{"compound": "ZnCsBAsPO8", "space_group": "No. 1", "method": "MACE-MPA-0 (machine-learned potential)", "polycrystalline transverse sound velocity [km s⁻¹]": 2.029, "Debye temperature from elastic constants [K]": 266.8}
{"compound": "body-centered cubic molybdenum", "system": "(1 1 1) surface, 4.5 Å slab", "method": "DFT (LDA)", "remark": "doubtful", "density of states within about 0.2 eV of the Fermi energy [states/eV per atom]": 0.669}
{"compound": "GeSb2SeTe3", "space_group": "R3m", "system": "neutral Ge vacancy, 28-atom cell", "method": "rev-vdW-DF2", "total magnetic moment per cell [μB]": 0.012, "largest single-site spin moment (m_max) [μB]": 0.001}
{"compound": "Zr2N", "space_group": "No. 136", "system": "(0 0 1) surface, 4.9 Å slab", "method": "DFT (LDA)", "workfunction [eV]": 2.97}
{"compound": "L10 FeNi", "space_group": "No. 123", "system": "(1 1 0) surface, 8.7 Å slab", "method": "MACE-MPA-0 (machine-learned potential)", "surface energy [J/m2]": 2.58}
{"compound": "ordered W0.25Mo0.75N", "space_group": "No. 187", "system": "point defect C_N (next to 3 Mo and 3 W), site fraction 1/16", "method": "DFT-PBEsol", "ΔE_sub [eV]": 0.44}
{"compound": "FeCo", "space_group": "No. 187", "system": "(11-20) surface, 5.0 Å slab", "method": "DFT-PBE", "average nearest-neighbor distance ⟨dNN⟩ [Å]": 2.396, "distance between the top and bottom atomic planes of the slab [Å]": 3.645, "min. internuclear distance [Å]": 2.374}
{"compound": "Ti2CSi", "space_group": "No. 44", "system": "(1 0 0) surface, 8.8 Å slab", "method": "DFT-PBEsol", "density of states within about 0.2 eV of the Fermi energy [states/eV per atom]": 0.905}
{"compound": "aluminium bromide", "space_group": "No. 12", "system": "2D form, thickness of 2 layers", "method": "HSE06@PBE", "CBM depth below vacuum [eV]": 2.76}
{"compound": "Al9AuCoCa", "space_group": "No. 187", "system": "neutral point defect V_Al (2-fold site), 24 atoms/cell", "method": "DFT-PBEsol", "density of states within about 0.4 eV of the Fermi energy [states/eV per atom]": 0.297}
{"compound": "In5PAs4", "space_group": "I-4", "system": "(100) surface, 9.6 Å film", "method": "DFT-PBEsol", "surface energy [J/m2]": 0.76}
{"compound": "Al4TaTi", "space_group": "No. 38", "system": "point defect Fe_Al (site 3 of 4), site fraction 1/24", "method": "DFT-r2SCAN", "remark": "doubtful: it includes the strain energy of another functional's geometry", "ΔE_sub [eV]": 0.18}